Calculated properties

crystal  space group  theory  result
cubic Cu3Fe4HoO12  No. 204  r2SCAN linear response  magnon band width W_mag (linear-response method) 100 meV; θCW (linear response) -877 K; magnon velocity from linear response 31.3 km/s
cubic Br6HfTl2  No. 225  GGA-PBE  ΔHf -1.20 eV atom⁻¹
tetragonal As4CaCsRh4  No. 123  r²SCAN  G-modulus 25.5 GPa; tensile modulus 67.3 GPa
Ba2HgSb2  Ibam  GGA-PBE  crystallographic density Dx 6.14 g cm⁻³; energy relative to the most stable decomposition products -7 meV atom⁻¹; E_coh per atom 2.70 eV atom⁻¹; density of states at the Fermi energy 0.089 per eV per atom